When NaVOBr₃Cl in P1 is calculated with rVV10, the formation energy is -1.58 eV/atom.